Computed values

| formula | space group | functional | remark | alloy formation enthalpy from the F-43m parent compounds HfCoNiIn and ZrCoNiIn [meV atom⁻¹] |
|---|---|---|---|---|
| Hf3ZrCo4Ni4In4 | P-43m | BEEF-vdW | doubtful | 0.516 |